DFT results

normal spinel MgAl$_2$O$_4$ | r2SCAN meta-GGA | density: 3.59 g/cm³ | cohesive energy: 6.15 eV/atom; vs lab value: density 3.6 g/cm³ (spinel, 296 K), cohesive energy 6.101 eV per atom
GdNi$_3$Co$_4$O$_{12}$ in Im$\bar{3}$ | r2SCAN meta-GGA | density: 7.08 g/cm³ | energy above competing phases: 41 meV/atom | cohesive energy: 5.06 eV/atom
Ge$_2$TaMoN$_5$ in P$\bar{6}$m2 | r2SCAN meta-GGA | density: 7.95 g/cm³ | energy above competing phases: 74 meV/atom | cohesive energy: 5.55 eV/atom | states at Fermi level: 0.09 per eV per atom
Ba$_{32}$Ga$_{12}$O in P1 | r2SCAN meta-GGA | density: 4.51 g/cm³ | energy above competing phases: 15 meV/atom | cohesive energy: 2.65 eV/atom | states at Fermi level: 0.55 per eV per atom
Ni$_{10}$Co$_5$O$_{16}$ in C2 | r2SCAN+U | density: 6.32 g/cm³ | energy above competing phases: 81 meV/atom
CaSn$_2$O$_4$ in Imma | r2SCAN meta-GGA | density: 5.27 g/cm³ | energy above competing phases: 119 meV/atom | cohesive energy: 4.92 eV/atom
MgTi$_{36}$InSi$_{16}$N$_{18}$ in Pm | r2SCAN meta-GGA | density: 4.76 g/cm³ | energy above competing phases: 79 meV/atom | cohesive energy: 5.92 eV/atom | states at Fermi level: 0.35 per eV per atom
Li$_3$LaN$_2$ in I$\bar{4}$2d | r2SCAN meta-GGA | density: 3.87 g/cm³ | energy above competing phases: 127 meV/atom | cohesive energy: 3.72 eV/atom
Mg$_3$CrV$_4$P$_{16}$O$_{48}$ in P2 | r2SCAN+U | density: 3.02 g/cm³
Nd$_3$As$_4$Se$_3$ in Pm | r2SCAN+rVV10 | density: 6.79 g/cm³ | states at Fermi level: 0.15 per eV per atom
Sr$_8$CuNiFe$_2$Ge$_4$O$_{24}$ in P4mm | r2SCAN meta-GGA | density: 6.05 g/cm³ | energy above competing phases: 81 meV/atom | cohesive energy: 5.10 eV/atom | states at Fermi level: 0.20 per eV per atom
Mg$_4$Ag$_3$Tl in P4/mmm | r2SCAN meta-GGA | density: 6.66 g/cm³ | energy above competing phases: 12 meV/atom | cohesive energy: 2.35 eV/atom | states at Fermi level: 0.29 per eV per atom